r2SCAN-D4//ωB97X-D3(BJ) predicts that gaseous Co(CO)2(NO)(NH3) (name: amminedicarbonyl(nitrosyl)cobalt) (remark: not checked against measurements) has an adiabatic electron affinity (anion is a weakly bound complex of fragments) of 1.17 eV.
DFT-r2SCAN predicts that the $\mathrm{Fe_{Ga}}$-$\mathrm{F_{i}}$ complex in GaN (lowest-energy configuration for each charge state) (remark: not checked against measurements) has a V$_{rel}$ (q = -1, E$_F$ = VBM) of 9.2 Å³, a ΔV$_{rel}$ (q = -1, E$_F$ = E$_C$) of 3.5 Å³, a change in formation energy per unit tensile biaxial strain in the (001) plane for charge state -1 with the Fermi level at the valence band maximum of -146 meV/%, a lowest slope of formation energy vs. tensile strain among defect orientations, uniaxial stress along [100], charge -1, Fermi level at the valence band maximum of -51 meV/% and a max ∂E$_{form}$/∂ε for [100] uniaxial stress, tension positive, maximum taken over orientations, charge state q = -1, ε$_F$ = VBM of -46 meV/%.
r2SCAN+rVV10 gives O$_3$ adsorbate on a clean amorphous HfO$_2$ substrate (adsorbed without dissociation, 0.84/nm²) (remark: one small patch, and a learned potential made the glass) a deformation energy of the surface of 1.47 eV, a distortion energy of the adsorbate, E$_{dist}$,ads of 0.68 eV, an adsorbate-slab interaction energy, excluding deformation energies of -3.66 eV, a nonlocal dispersion component of E$_{ads}$ of -0.21 eV, an adsorption-induced change in zero-point energy of 0.06 eV and an ω$_{max}$ of the adsorbate (harmonic) of 1125 1/cm.
r2SCAN+rVV10 + spin-orbit coupling gives silicon atom replacing molybdenum next to a missing sulfur atom in a free-standing 2H-MoS$_2$ monolayer (remark: such values missed their lab check) a (+/0) level relative to the valence band maximum of 0.07 eV, a (+/0) level's depth below the conduction band minimum of 1.66 eV, a defect level ε(+1/0) with respect to the vacuum level of -6.05 eV, a (0/−) level relative to the valence band maximum of 1.24 eV, a (0/−) level's depth below the conduction band minimum of 0.49 eV and a defect level ε(0/-1) with respect to the vacuum level of -4.88 eV.
HISS gives oxygen interstitial near the heterointerface of an amorphous HfO$_2$ film on amorphous InGaZnO$_4$ (d = 0.0 Å from interface 1 into the a-HfO$_2$, bonded to 2 O (charge +2), bonded to 1 Ga, 1 Hf and 1 Zn (charge -2)) (remark: one site in one model; one charge is only metastable; the glass itself may hold the carrier; includes a wider rearrangement of the stack; the defect moves or rebonds away from this site; not converged with the cell's size; its depth differs with its charge; the same calculation in HSE06 missed its lab check) a trap energy E$_T$ − E$_V$ for the -1/-2 transition, with respect to the a-InGaZnO$_4$ valence band of 0.15 eV.
HSE06-D3(BJ)//r2SCAN+rVV10 gives the reaction Si-H* + Zr(MeCp)2Me(OMe) → Si-Zr(MeCp)2(OMe)* + CH4 (ligand exchange on a hydrogen-ended surface) on H-terminated Si(100)-(2×1) with one H per dimer atom (1.18 nm² supercell) (remark: not checked against measurements; crowded by its periodic images) an activation energy E$_a$ measured from the adsorbed state of 1.24 eV, a TS energy relative to isolated reactants of 0.42 eV, a reverse energy barrier from the product state before desorption of 1.71 eV and a maximum rise in energy from any state to a later one on the full reaction and desorption profile of 1.24 eV.
r2SCAN+rVV10//rev-vdW-DF2 gives PtOCp adsorbed on Pt(111) (remark: the same calculation in rev-vdW-DF2 missed its lab check; an adsorbate's ring lies on the surface, and has nearly left its metal) a reaction energy to form it from solid platinum and gaseous CH$_4$, H$_2$O and H$_2$ of 6.80 eV.
rev-vdW-DF2 predicts that the overall reaction 5 Ti(C$_6$H$_6$)$_2$(g) + 12 SiHCl$_3$(g) → Ti$_5$Si$_3$(s) + 10 C$_6$H$_6$(g) + 9 SiCl$_4$(g) + 6 H$_2$(g) (remark: this method missed its lab check, putting depositions too far uphill) has an electronic energy of reaction of -5.61 eV, a ΔG$_{rxn}$ (200 °C, each gas at 1 bar) of -9.68 eV, a ΔG$_{rxn}$ (300 °C, each gas at 1 bar) of -10.49 eV and a ΔG$_{rxn}$ (400 °C, each gas at 1 bar) of -11.30 eV.